Sr<sub>2</sub>BeSi<sub>2</sub>O<sub>7</sub> (space group P-42<sub>1</sub>m, tetragonal) / r²SCAN / volume per atom: 12.5 Å³ per atom
NV⁻ in 3C-SiC with side Sn and back Ge at (+0.9, +2, −1.6)% strain / PBE spin-spin tensor / axial zero-field splitting: 1578 MHz / E: 41.9 MHz
ThIr<sub>2</sub>B<sub>2</sub> (thorium iridium boride) (space group Fddd, orthorhombic), (111)-oriented surface / GGA-PBE / work function φ: 3.14 eV
aluminum-doped 4H-SiC with a doping concentration of 10^20.4 cm⁻³, grown at 2200 °C, an anion share of 1 and a hydrogen pressure of 10^−0.5 bar / VASP (PBEsol with hybrid band edges) (remark: hydrogen from H2 or its compound with the anion, whichever gives it the lower chemical potential) / log10 of the hole concentration in cm⁻³: 18.08 / acceptor energy level: 0.354 eV / thermodynamic supersaturation: 0.0354 eV